## gas-phase reaction Ru(CO)4(PF3) → Ru(CO)3(PF3) + CO
ωB97M-V//PBE0-D3(BJ) results
remark: this method missed its lab check
bond dissociation enthalpy at 298 K: 136.4 kJ/mol
Gibbs energy of reaction at 298 K and 1 bar: 92 kJ/mol
Gibbs energy of reaction at 500 K and 1 bar: 61 kJ/mol
Gibbs energy of reaction at 700 K and 1 bar: 30 kJ/mol

## gas-phase reaction SeCl → Se + Cl
r²SCAN-D4//PBE0-D3(BJ) results
bond dissociation enthalpy at 298 K: 276.3 kJ/mol

## gas-phase reaction SiHMe(OEt)2 → SiH(OEt)2 + Me
ωB97M(2)//PBE0-D3(BJ) results
bond dissociation enthalpy at 298 K: 403.7 kJ/mol

## the gas-phase reaction GaHCl2 → GaHCl + Cl
CCSD(T)//PBE0-D3(BJ) results
remark: not checked against measurements
bond dissociation enthalpy at 298 K: 423.0 kJ/mol

## gas-phase reaction BCl2(acac) → BCl2 + acac, acac: acetylacetonato
PBE0-D3(BJ) results
remark: not checked against measurements
bond dissociation enthalpy at 298 K: 550.1 kJ/mol
reaction entropy at 298 K and 1 bar: 218 J/(mol K)

## gas-phase reaction NbBr4 → NbBr3 + Br
ωB97M(2)//PBE0-D3(BJ) results
remark: not checked against measurements
bond dissociation enthalpy at 298 K: 340.8 kJ/mol

## gas-phase reaction ZnMe(SMe) → ZnMe + SMe
ωB97M(2)//PBE0-D3(BJ) results
remark: not checked against measurements
bond dissociation enthalpy at 298 K: 332.1 kJ/mol

## gas-phase reaction Ti(SiH3)Cl3 → TiCl3 + SiH3
ωB97M-V//PBE0-D3(BJ) results
remark: not checked against measurements
bond dissociation enthalpy at 298 K: 155.5 kJ/mol
Gibbs energy of reaction at 298 K and 1 bar: 109 kJ/mol
Gibbs energy of reaction at 500 K and 1 bar: 76 kJ/mol
Gibbs energy of reaction at 700 K and 1 bar: 45 kJ/mol

## gas-phase reaction ZnCl(NCO) → ZnCl + NCO
r²SCAN-D4//PBE0-D3(BJ) results
remark: not checked against measurements
bond dissociation enthalpy at 298 K: 403.6 kJ/mol

## gas-phase reaction SeMe2 → SeMe + Me
r²SCAN-D4//PBE0-D3(BJ) results
bond dissociation enthalpy at 298 K: 241.9 kJ/mol

## the gas-phase reaction TiCl3Br → TiCl2Br + Cl
ωB97M-V//PBE0-D3(BJ) results
bond dissociation enthalpy at 298 K: 350.9 kJ/mol
Gibbs energy of reaction at 298 K and 1 bar: 308 kJ/mol
Gibbs energy of reaction at 500 K and 1 bar: 278 kJ/mol
Gibbs energy of reaction at 700 K and 1 bar: 250 kJ/mol

## the gas-phase reaction AlF3(CO) → AlF3 + CO
CCSD(T)//PBE0-D3(BJ) results
bond dissociation enthalpy at 298 K: 56.2 kJ/mol

## the gas-phase reaction GeH3(tBu) → GeH3 + tBu
r²SCAN-D4//PBE0-D3(BJ) results
bond dissociation enthalpy at 298 K: 257.8 kJ/mol

## gas-phase reaction HfH3 → HfH2 + H
ωB97M-V//PBE0-D3(BJ) results
remark: not checked against measurements; spin-contaminated
bond dissociation enthalpy at 298 K: 310.1 kJ/mol
Gibbs energy of reaction at 298 K and 1 bar: 280 kJ/mol
Gibbs energy of reaction at 500 K and 1 bar: 260 kJ/mol
Gibbs energy of reaction at 700 K and 1 bar: 239 kJ/mol

## gas-phase reaction Se(iBu)2 → Se(iBu) + iBu
ωB97M(2)//PBE0-D3(BJ) results
bond dissociation enthalpy at 298 K: 277.7 kJ/mol

## gas-phase reaction TaCl4(O2CH) → TaCl4 + O2CH
r²SCAN-D4//PBE0-D3(BJ) results
remark: not checked against measurements
bond dissociation enthalpy at 298 K: 378.1 kJ/mol

## gas-phase reaction Zr(OiPr)4 → Zr(OiPr)3 + OiPr
ωB97M-V//PBE0-D3(BJ) results
remark: not checked against measurements
bond dissociation enthalpy at 298 K: 479.3 kJ/mol
Gibbs energy of reaction at 298 K and 1 bar: 421 kJ/mol
Gibbs energy of reaction at 500 K and 1 bar: 377 kJ/mol
Gibbs energy of reaction at 700 K and 1 bar: 334 kJ/mol

## the gas-phase reaction LaCl2(OH) → LaCl2 + OH
ωB97M-V//PBE0-D3(BJ) results
remark: not checked against measurements
bond dissociation enthalpy at 298 K: 548.2 kJ/mol
Gibbs energy of reaction at 298 K and 1 bar: 508 kJ/mol
Gibbs energy of reaction at 500 K and 1 bar: 480 kJ/mol
Gibbs energy of reaction at 700 K and 1 bar: 452 kJ/mol

## gas-phase reaction Hf(vinyl)4 → Hf(vinyl)3 + vinyl
ωB97M(2)//PBE0-D3(BJ) results
remark: not checked against measurements
bond dissociation enthalpy at 298 K: 351.0 kJ/mol

## the gas-phase reaction BiH2(CF3) → BiH2 + CF3
PBE0-D3(BJ) results
remark: not checked against measurements
bond dissociation enthalpy at 298 K: 193.7 kJ/mol
reaction entropy at 298 K and 1 bar: 157 J/(mol K)

## gas-phase reaction GaCl3(C2H4) → GaCl3 + C2H4
PBE0-D3(BJ) results
remark: this method missed its lab check
bond dissociation enthalpy at 298 K: 46.4 kJ/mol
reaction entropy at 298 K and 1 bar: 130 J/(mol K)

## gas-phase reaction Cu(hfac)2(NH2Me) → Cu(hfac)2 + MeNH2, hfac: hexafluoroacetylacetonato
PBE0-D3(BJ) results
remark: this method missed its lab check
bond dissociation enthalpy at 298 K: 72.4 kJ/mol
reaction entropy at 298 K and 1 bar: 147 J/(mol K)

## the gas-phase reaction W(CO)5(NCMe) → W(CO)4(NCMe) + CO, NCMe: acetonitrile
ωB97M(2)//PBE0-D3(BJ) results
remark: this method missed its lab check
bond dissociation enthalpy at 298 K: 181.0 kJ/mol

## gas-phase reaction ZnHEt → ZnEt + H
PBE0-D3(BJ) results
bond dissociation enthalpy at 298 K: 310.1 kJ/mol
reaction entropy at 298 K and 1 bar: 117 J/(mol K)